First-principles data

Formula  System  Theory  d(W–F) for the bond broken by the reaction [angstrom]  Mayer bond order of the W–F bond broken in the reaction  d(Si–H) for the bond broken by the reaction [angstrom]  Mayer bond order of the Si–H bond broken in the reaction  W–H separation for the bond created by the reaction [angstrom]  Mayer bond index of the W-H bond that the reaction creates
product complex (PC) for the ligand exchange WH3(O)F(g) + SiH4(g) → WH4(O)(g) + SiH3F(g)  S = 0  ωB97X-V  3.91  0.00  1.89  0.31  1.77  0.62